Calculated properties

| compound | symmetry | functional | result |
|---|---|---|---|
| WB6O12 | R-3 | DFT (PBEsol) | calculated minimum vertical gap between the valence and conduction bands 3.50 eV |
| Sr2InO3Cl | P-421m | HSE06 hybrid DFT | calculated band gap 3.7 eV |
| Cs2TcO3F3 | P63mc | derived from HSE06, and from the study of self-trapping (r²SCAN+rVV10, with the carrier's self-interaction removed) | calculated band gap minus the self-trapped hole level depth 2.06 eV |
| (100) Zr7C2N6 surface | P4332 | DFT (PBEsol) | surface formation energy 1.4 J/m² |